Calculated properties

At the r²SCAN level, ZnCdGe<sub>2</sub>P<sub>3</sub>As (P1) shows an E<sub>f</sub> of -0.2 eV per atom.
At the SCAN level, Be2CuInTe4 (I-42m) (remark: doubtful: it includes the strain energy of another functional's geometry) shows an E<sub>f</sub> of -0.3 eV per atom.
At the PET-MAD-S 1.6 (machine-learned potential) level, Ta3Pd2 (I4/mmm) shows an E<sub>f</sub> of -0.3 eV per atom.
At the PET-MAD-S 1.6 (machine-learned potential) level, LaAg<sub>2</sub>Al<sub>2</sub> (I4/mmm) (remark: doubtful: it relaxed to a cell whose proportions differ from the given one's by over 8%) shows an E<sub>f</sub> of -0.4 eV per atom.
At the PET-OMat-S (machine-learned potential) level, CaNi<sub>2</sub>Ga (P6<sub>3</sub>/mmc) shows an E<sub>f</sub> of -0.4 eV per atom.
According to LDA, MoGeP (P4/nmm) (remark: doubtful: it includes the strain energy of another functional's geometry) has an E<sub>f</sub> of -0.2 eV per atom.
At the r2SCAN+SOC level, Rb<sub>3</sub>WS<sub>4</sub> (I-43m) shows an E<sub>f</sub> of -1.1 eV per atom.
According to optB86b-vdW, Ir<sub>2</sub>CdGa (P4/mmm) has an E<sub>f</sub> of -0.1 eV per atom.
According to MACE-MPA-0 (machine-learned potential), Ta<sub>4</sub>VCN<sub>4</sub> (P3m1) has an E<sub>f</sub> of -0.9 eV per atom.
According to r2SCAN+D4, CdZn<sub>3</sub>SSe<sub>3</sub> (P3m1) has an E<sub>f</sub> of -0.8 eV per atom.
According to SOGGA11, CsIrSe2 (P63/mmc) has an E<sub>f</sub> of -0.3 eV per atom.
At the HSE level, ZrTiGe<sub>2</sub>O<sub>8</sub> (Immm) (remark: doubtful: it includes the strain energy of another functional's geometry) shows an E<sub>f</sub> of -2.5 eV per atom.